{"compound": "Sn4S7Se", "space_group": "#160", "system": "[1-100] axis strained uniaxially by +0.75%", "method": "PET-MAD-S 1.6 (machine-learned potential)", "strain energy [meV per atom]": 0.306, "uniaxial stress (tension positive) [GPa]": 0.531}
{"compound": "WRuO4", "space_group": "#65", "system": "biaxially strained by +2.4% in the (001) plane", "method": "GGA-PBE", "d_max from Ru to its first coordination shell [Å]": 2.068, "out-of-plane strain ε⊥ for the (001) orientation [%]": -2.023}
{"compound": "CdFeOS", "space_group": "#160", "system": "[0001] axis strained uniaxially by -1.5%", "method": "GGA-PBEsol", "cell volume per atom [A^3/atom]": 13.9}
{"compound": "Be2YN2Cl", "space_group": "P-6m2", "system": "-1.6% biaxial strain in the (0001) plane", "method": "GLLB-SC", "me* [mₑ]": 1.09}